Simulation summary

Formula & System & Theory & Remark & Result \\
\hline
the reaction SiCl3N(CH3)2* → N(CH3)2* + SiCl3* on Si-terminated hexagonal MoSi2(10-11) & - & harmonic transition-state theory on RPBE//rev-vdW-DF2 & - & base-10 logarithm of the per-site reverse rate constant in s⁻¹ at 300 °C and unit coverages -3.8; log10 of the reactive sticking coefficient at 300 °C -23.6 \\
surface reaction CNH(ads) → NH(ads) + C(ads) on carbon-covered Rh(111) (4.0 C atoms/nm²) & 1.01 nm² cell & harmonic transition-state theory on rev-vdW-DF2 & this method missed its lab check on clean surfaces' barriers; the layer rearranges into a higher form than its reference, and a lower one may exist; the barrier may be too high, as the path starts above the reactants' lowest state & base-10 logarithm of the per-site reverse rate constant in s⁻¹ at 300 °C and unit coverages -0.4 \\
reaction Ru(acac)3* + O* → Ru(acac)2* + CH3C(O)2CHC(CH3)O* on Ru(0001) & acac: acetylacetonate & harmonic transition-state theory on optB88-vdW//rev-vdW-DF2 & the same calculation in rev-vdW-DF2 missed its lab check on barriers; the saddle is only one stage's, and another may be higher; DFT didn't follow the whole path & base-10 logarithm of the per-site reverse rate constant in s⁻¹ at 300 °C and unit coverages 1.7 \\
reaction Si2H6* → 2 SiH3* on Si-terminated C54-TiSi2(111) precovered with 3.7 N(CH3)2 per nm² & 1.36 nm² cell & harmonic transition-state theory on rev-vdW-DF2 & this method missed its lab check on clean surfaces' barriers; the layer rearranges into a higher form than its reference, and a lower one may exist & base-10 logarithm of the per-site reverse rate constant in s⁻¹ at 300 °C and unit coverages 5.9; log10(s$_{r}$) at 300 °C, with s$_{r}$ the reactive sticking coefficient without blocking by the layer -8.4 \\
the reaction cyclo[CH(SiH)CHCHCHCH]* → cyclo[CH(Si)CHCHCHCH]* + H* on Ni/Si-terminated NiSi(010) (axes b < a < c) & - & harmonic transition-state theory on r²SCAN+rVV10//rev-vdW-DF2 & the same calculation in rev-vdW-DF2 missed its lab check on barriers; a lower minimum than the products' lies just after the saddle & base-10 logarithm of the per-site reverse rate constant in s⁻¹ at 300 °C and unit coverages 11.5 \\
reaction of Ti(N(CH$_{3}$)$_{2}$)2Cl$_{2}$* with AlH(CH$_{3}$)$_{2}$* to give Ti(N(CH$_{3}$)$_{2}$)2Cl* and AlH(CH$_{3}$)$_{2}$Cl* on Al-terminated γ-TiAl(110) & - & harmonic transition-state theory on RPBE//rev-vdW-DF2 & a bond is so stretched that an adsorbate may be little more than its pieces; the saddle is only one stage's, and another may be higher; DFT didn't follow the whole path & base-10 logarithm of the per-site reverse rate constant in s⁻¹ at 300 °C and unit coverages 5.2 \\
the reaction Al(CH3)Cl* → AlCl* + CH3* on Mo(110) & - & harmonic transition-state theory on optB88-vdW//rev-vdW-DF2 & the same calculation in rev-vdW-DF2 missed its lab check on barriers & base-10 logarithm of the per-site reverse rate constant in s⁻¹ at 300 °C and unit coverages 4.2 \\
transfer of one H atom from adsorbed C$_{6}$H$_{6}$ to the Cu(111) surface to leave adsorbed cyclo[CCHCHCHCHCH] & - & harmonic transition-state theory on RPBE//rev-vdW-DF2 & - & base-10 logarithm of the per-site reverse rate constant in s⁻¹ at 300 °C and unit coverages 10.6; log10 of the reactive sticking coefficient at 300 °C -17.9 \\
surface step SiH$_{3}$OC(CF$_{3}$)(CHC(CF$_{3}$)(O))* → SiH$_{2}$OC(CF$_{3}$)(CHC(CF$_{3}$)(O))* + H* on the Ir(211) surface & - & harmonic transition-state theory on r²SCAN+rVV10//rev-vdW-DF2 & the same calculation in rev-vdW-DF2 missed its lab check on barriers; a pose with a barely broken bond is lower; it probably has a faster way to split; the saddle is mainly another motion than the bond's breaking & base-10 logarithm of the per-site reverse rate constant in s⁻¹ at 300 °C and unit coverages -5.5 \\
reaction Al(CH3)(Cp)* → Al(Cp)* + CH3* on Al-terminated θ-CuAl2(001) & - & harmonic transition-state theory on RPBE//rev-vdW-DF2 & the barrier may be far too high, as the path may not begin at the reactant's lowest pose; the path may not begin at the reactant's pose & base-10 logarithm of the per-site reverse rate constant in s⁻¹ at 300 °C and unit coverages 5.4 \\
the reaction AlI4* → AlI3* + I* on Al-terminated Al3Ta(110) & - & harmonic transition-state theory on optB88-vdW//rev-vdW-DF2 & the same calculation in rev-vdW-DF2 missed its lab check on barriers & base-10 logarithm of the per-site reverse rate constant in s⁻¹ at 300 °C and unit coverages 5.8 \\
decomposition of adsorbed Al(CH$_{2}$CHCH$_{2}$)I$_{2}$ to adsorbed AlI$_{2}$ and adsorbed CH$_{2}$CHCH$_{2}$ on Al/Rh-terminated RhAl(110) & - & harmonic transition-state theory on r²SCAN+rVV10//rev-vdW-DF2 & the same calculation in rev-vdW-DF2 missed its lab check on barriers; a pose with a barely broken bond is lower & base-10 logarithm of the per-site reverse rate constant in s⁻¹ at 300 °C and unit coverages 3.7 \\
decomposition of surface-bound Si$_{2}$H$_{6}$ to 2 surface-bound SiH$_{3}$ fragments on cobalt/silicon-terminated CoSi$_{2}$(110) & - & harmonic transition-state theory on r²SCAN+rVV10//rev-vdW-DF2 & the same calculation in rev-vdW-DF2 missed its lab check on barriers; it probably has a faster way to split; no saddle was found on the path; a reactant or product has no intact minimum & base-10 logarithm of the per-site reverse rate constant in s⁻¹ at 300 °C and unit coverages -4.2 \\
formation of Co(TMEDA)Cl* and AlClI$_{3}$* from Co(TMEDA)Cl$_{2}$* and AlI$_{3}$* over Al/Co-terminated CoAl(110) & tmeda: tetramethylethylenediamine & harmonic transition-state theory on RPBE//rev-vdW-DF2 & only an estimate, as no saddle converged; further bonds break past the saddle & base-10 logarithm of the per-site reverse rate constant in s⁻¹ at 300 °C and unit coverages 9.5 \\
the reaction MoCp2(NH)* → MoCp(NH)* + (Cp)* on Mo/N-terminated β-Mo2N(001) & - & harmonic transition-state theory on r²SCAN+rVV10//rev-vdW-DF2 & the same calculation in rev-vdW-DF2 missed its lab check on barriers; the barrier may be far too high, as the path may not begin at the reactant's lowest pose & base-10 logarithm of the per-site reverse rate constant in s⁻¹ at 300 °C and unit coverages -0.7 \\
elementary step TiHBr$_{3}$* + * → TiBr$_{3}$* + H* on Al$_{3}$Ti(110) with Al termination & - & harmonic transition-state theory on rev-vdW-DF2 & this method missed its lab check on barriers; the program warned about an electronic state & base-10 logarithm of the per-site reverse rate constant in s⁻¹ at 300 °C and unit coverages 10.2 \\
reaction Sc(acac)3* → Sc(acac)2* + acac* on Al/Sc-terminated Al3Sc(111) & acac: acetylacetonate & harmonic transition-state theory on RPBE//rev-vdW-DF2 & DFT didn't follow the whole path & base-10 logarithm of the per-site reverse rate constant in s⁻¹ at 300 °C and unit coverages 11.6; log10 of the reactive sticking coefficient at 300 °C -17.7 \\
Ni(CO)$_{4}$* → Ni(CO)$_{3}$* + CO* on Si-terminated NiSi$_{2}$(111) & - & harmonic transition-state theory on RPBE//rev-vdW-DF2 & - & base-10 logarithm of the per-site reverse rate constant in s⁻¹ at 300 °C and unit coverages 5.6; log10 of the reactive sticking coefficient at 300 °C -14.8 \\
reaction cyclo[CH(SiI$_{3}$)CHCHCHCH]* → cyclo[CH(SiI$_{2}$)CHCHCHCH]* + I* on Si-terminated NbSi$_{2}$(10$\bar{1}$2) & - & harmonic transition-state theory on RPBE//rev-vdW-DF2 & a bond is so stretched that an adsorbate may be little more than its pieces; the surface itself rearranges; the barrier may be too low, as DFT didn't follow the whole path & base-10 logarithm of the per-site reverse rate constant in s⁻¹ at 300 °C and unit coverages -3.6 \\
surface step Si$_{3}$H$_{8}$* + Cl* ⟶ SiH$_{3}$SiH$_{2}$SiH$_{2}$* + HCl* on Mo$_{3}$Si(110) terminated by Si & - & harmonic transition-state theory on r²SCAN+rVV10//rev-vdW-DF2 & the same calculation in rev-vdW-DF2 missed its lab check on barriers; an adsorbate has partly split & base-10 logarithm of the per-site reverse rate constant in s⁻¹ at 300 °C and unit coverages 8.6 \\
the reaction RuH2(PF3)4* → RuH(PF3)4* + H* on Ru/Si-terminated CsCl-type RuSi(110) & - & harmonic transition-state theory on RPBE//rev-vdW-DF2 & - & base-10 logarithm of the per-site reverse rate constant in s⁻¹ at 300 °C and unit coverages 9.4; log10 of the reactive sticking coefficient at 300 °C -17.8 \\
surface reaction HCOOH(ads) + F(ads) → HCOO(ads) + HF(ads) on W(110) & - & harmonic transition-state theory on r²SCAN+rVV10//rev-vdW-DF2 & the same calculation in rev-vdW-DF2 missed its lab check on barriers; a lower minimum than the products' lies just after the saddle & base-10 logarithm of the per-site reverse rate constant in s⁻¹ at 300 °C and unit coverages 13.1 \\
the reaction Ru(CH3C(CH2)CH3)Cl3* → RuCl3* + CH3C(CH2)CH3* on Al-terminated RuAl(100) & - & harmonic transition-state theory on optB88-vdW//rev-vdW-DF2 & the same calculation in rev-vdW-DF2 missed its lab check on barriers; a bond is so stretched that an adsorbate may be little more than its pieces; only an estimate, as no saddle converged & base-10 logarithm of the per-site reverse rate constant in s⁻¹ at 300 °C and unit coverages 9.7 \\